Computed values

Sc₅Sn₃ (space group P6₃/mcm); r2SCAN meta-GGA; enthalpy of formation: -0.75 eV/atom
Zn3MnS4 (space group P3m1); r2SCAN+U; enthalpy of formation: -1.00 eV/atom
Zr5Pb3Sn (space group P63/mcm); r2SCAN meta-GGA; enthalpy of formation: -0.46 eV/atom
silicon monotelluride (space group Pnma); r2SCAN+D4; enthalpy of formation: 0.26 eV/atom
Sr₂Sc₂Sn₂O (space group I4/mmm); HSE06 hybrid DFT; enthalpy of formation: -1.46 eV/atom
LaFeB (space group P4/nmm); revTPSS; enthalpy of formation: -0.28 eV/atom
chromium(III) phosphide (space group Pnma); r2SCAN meta-GGA; enthalpy of formation: -0.57 eV/atom [expt.: formation enthalpy = -106.7 kJ/mol (298 K)]
Ba₃Y₄O₉ (space group R3); r2SCAN meta-GGA; enthalpy of formation: -3.47 eV/atom